Simulation summary

| Formula | Symmetry | Functional | Remark | top zone-centre optical mode [1/cm] |
|---|---|---|---|---|
| Hf3ZrIn3 | P63/m | PBEsol | without LO-TO splitting | 182 |